Computed values

SrNiZn₂ (R-3m) | DFT-r2SCAN | enthalpy of formation: -0.2 eV per atom
SrIrPtGa₂ (P4/nmm) | DFT-r2SCAN | enthalpy of formation: -0.8 eV per atom
CuHfF₆ (I4/mmm) | r²SCAN+U | enthalpy of formation: -3.2 eV per atom
Rb₂DyAcSe₄ (P2/m) | r²SCAN+rVV10 | enthalpy of formation: -2.0 eV per atom
GaSnBrCl₄ (C2/m) | r²SCAN+rVV10 | enthalpy of formation: -1.2 eV per atom
MgPtAl₄ (Cmcm) | DFT-r2SCAN | enthalpy of formation: -0.5 eV per atom
Rb2BiNpO6 (Fm-3m) | DFT-r2SCAN | enthalpy of formation: -2.2 eV per atom
CaLa₂In (P4/mmm) | DFT-r2SCAN | enthalpy of formation: -0.3 eV per atom